Calculations on Pt₂CoRu₅Al₈ intermetallic (space group I4/mmm) (biaxially strained by +1% in the (100) plane) with DFT (r2SCAN) yield a lattice parameter c of 23.89 Å, a crystallographic density Dx of 9.046 g cm⁻³, a mean distance to the closest neighbouring atom of 2.547 Å, a shortest center-to-vertex distance in the Al coordination polyhedron of 2.510 Å, a longest Al bond length in the first coordination shell of 3.277 Å and an ε⊥ (normal to the (100) plane) of -0.667 %.